According to r2SCAN with HSE06's shift, a-Sn$_{0.73}$W$_{0.16}$In$_{0.11}$O$_{2.105}$ (remark: a learned potential made the glass) has a calculated Tauc band gap of 3.169 eV and a n(633 nm) of 2.078.
According to r2SCAN with HSE06's shift, a-As$_{0.35}$Se$_{0.65}$ (remark: a learned potential made the glass; this method failed a lab check: Tauc gap, between like materials) has a calculated Tauc band gap of 1.575 eV.
At the r2SCAN with HSE06's shift level, a-Ge$_{0.08}$Sb$_{0.22}$Te$_{0.7}$ (remark: a learned potential made the glass; this method failed a lab check: Tauc gap, between like materials) shows a calculated Tauc band gap of 0.401 eV.
According to r2SCAN with HSE06's shift, a-Ge$_{0.13}$Sb$_{0.05}$Se$_{0.82}$ (remark: a learned potential made the glass; this method failed a lab check: Tauc gap, between like materials) has a calculated Tauc band gap of 1.464 eV.
According to r2SCAN with HSE06's shift, amorphous Ti49Zr37Hf14 oxide (remark: a learned potential made the glass) has a calculated Tauc band gap of 4.195 eV and a n(633 nm) of 2.314.
At the r2SCAN with HSE06's shift level, amorphous Sn68In15Ge12Si5 oxide (remark: a learned potential made the glass) shows a calculated Tauc band gap of 2.489 eV and a n(633 nm) of 2.028.
At the r2SCAN with HSE06's shift level, amorphous Ge27Sb7Se56Te10 (remark: a learned potential made the glass; this method failed a lab check: Tauc gap, between like materials) shows a calculated Tauc band gap of 1.311 eV.
According to r2SCAN with HSE06's shift, a-As$_{0.43}$Te$_{0.32}$Se$_{0.25}$ (remark: a learned potential made the glass; this method failed a lab check: Tauc gap, between like materials) has a calculated Tauc band gap of 0.881 eV.
According to r2SCAN with HSE06's shift, a-SiCaBO$_{x}$N$_{y}$ (Si:Ca:B = 63:25:12, O:N = 41:59) (remark: a learned potential made the glass) has a calculated Tauc band gap of 4.831 eV and a n(633 nm) of 1.841.
At the r2SCAN with HSE06's shift level, a-BAlSiO$_{x}$N$_{y}$ (B:Al:Si = 69:26:5, O:N = 82:18) (remark: a learned potential made the glass) shows a calculated Tauc band gap of 5.936 eV and a n(633 nm) of 1.580.
According to r2SCAN with HSE06's shift, a-Ge$_{0.16}$Se$_{0.7}$S$_{0.14}$ (remark: a learned potential made the glass; this method failed a lab check: Tauc gap, between like materials) has a calculated Tauc band gap of 1.858 eV.
At the r2SCAN with HSE06's shift level, amorphous B60Al27Ge8P5 oxide (remark: a learned potential made the glass) shows a calculated Tauc band gap of 6.157 eV and a n(633 nm) of 1.536.
According to r2SCAN with HSE06's shift, a-SiBO$_{x}$N$_{y}$ (Si:B = 52:48, O:N = 63:37) (remark: a learned potential made the glass) has a calculated Tauc band gap of 5.496 eV and a n(633 nm) of 1.616.
At the r2SCAN with HSE06's shift level, a-In$_{0.14}$Ge$_{0.22}$Te$_{0.64}$ (remark: a learned potential made the glass; this method failed a lab check: Tauc gap, between like materials) shows a calculated Tauc band gap of 0.651 eV.
According to r2SCAN with HSE06's shift, a-Y$_{0.52}$Hf$_{0.48}$O$_{1.74}$ (remark: a learned potential made the glass) has a calculated Tauc band gap of 5.415 eV and a n(633 nm) of 2.037.
According to r2SCAN with HSE06's shift, a-YHfLaO$_{x}$N$_{y}$ (Y:Hf:La = 39:38:23, O:N = 55:45) (remark: a learned potential made the glass) has a calculated Tauc band gap of 3.174 eV and a n(633 nm) of 2.339.
At the r2SCAN with HSE06's shift level, amorphous Ta84Al16 oxide (remark: a learned potential made the glass) shows a calculated Tauc band gap of 4.751 eV and a n(633 nm) of 2.022.
At the r2SCAN with HSE06's shift level, a-Ge$_{0.07}$Sb$_{0.22}$Te$_{0.71}$ (remark: a learned potential made the glass; this method failed a lab check: Tauc gap, between like materials) shows a calculated Tauc band gap of 0.623 eV.
At the r2SCAN with HSE06's shift level, a-Ga$_{0.09}$Ge$_{0.31}$Te$_{0.27}$Se$_{0.33}$ (remark: a learned potential made the glass; this method failed a lab check: Tauc gap, between like materials) shows a calculated Tauc band gap of 0.726 eV.
At the r2SCAN with HSE06's shift level, amorphous As45Se55 (remark: a learned potential made the glass; this method failed a lab check: Tauc gap, between like materials) shows a calculated Tauc band gap of 1.508 eV.
At the r2SCAN with HSE06's shift level, amorphous Si63B21Mg16 oxynitride with 22% N (remark: a learned potential made the glass) shows a calculated Tauc band gap of 5.713 eV and a n(633 nm) of 1.624.
According to r2SCAN with HSE06's shift, a-Ge$_{0.25}$Sb$_{0.45}$Te$_{0.16}$Se$_{0.14}$ (remark: a learned potential made the glass; this method failed a lab check: Tauc gap, between like materials) has a calculated Tauc band gap of 0.351 eV.
According to r2SCAN with HSE06's shift, a-Ge$_{0.46}$Sb$_{0.22}$Te$_{0.15}$Se$_{0.17}$ (remark: a learned potential made the glass; this method failed a lab check: Tauc gap, between like materials) has a calculated Tauc band gap of 0.337 eV.
According to r2SCAN with HSE06's shift, a-Al$_{0.44}$Ta$_{0.4}$Zr$_{0.16}$O$_{1.98}$ (remark: a learned potential made the glass) has a calculated Tauc band gap of 4.874 eV and a n(633 nm) of 1.965.
According to r2SCAN with HSE06's shift, a-AlSiHfO$_{x}$N$_{y}$ (Al:Si:Hf = 66:28:6, O:N = 74:26) (remark: a learned potential made the glass) has a calculated Tauc band gap of 4.903 eV and a n(633 nm) of 1.779.
At the r2SCAN with HSE06's shift level, a-Zr$_{0.35}$Si$_{0.33}$Ti$_{0.32}$O$_{2}$ (remark: a learned potential made the glass) shows a calculated Tauc band gap of 4.329 eV and a n(633 nm) of 2.007.
At the r2SCAN with HSE06's shift level, amorphous Hf59Zr34Si7 oxide (remark: a learned potential made the glass) shows a calculated Tauc band gap of 5.249 eV and a n(633 nm) of 2.103.
According to r2SCAN with HSE06's shift, amorphous Si78B14Ca8 oxynitride with 78% N (remark: a learned potential made the glass) has a calculated Tauc band gap of 4.731 eV and a n(633 nm) of 1.920.
According to r2SCAN with HSE06's shift, amorphous La64Hf30Zr6 oxide (remark: a learned potential made the glass) has a calculated Tauc band gap of 5.265 eV and a n(633 nm) of 2.083.
According to r2SCAN with HSE06's shift, a-Zr$_{0.7}$Ta$_{0.3}$O$_{2.15}$ (remark: a learned potential made the glass) has a calculated Tauc band gap of 4.844 eV and a n(633 nm) of 2.171.
At the r2SCAN with HSE06's shift level, a-ZrAlO$_{x}$N$_{y}$ (Zr:Al = 95:5, O:N = 82:18) (remark: a learned potential made the glass) shows a calculated Tauc band gap of 3.654 eV and a n(633 nm) of 2.355.
According to r2SCAN with HSE06's shift, a-Ge$_{0.16}$As$_{0.21}$Sb$_{0.24}$Se$_{0.39}$ (remark: a learned potential made the glass; this method failed a lab check: Tauc gap, between like materials) has a calculated Tauc band gap of 0.944 eV.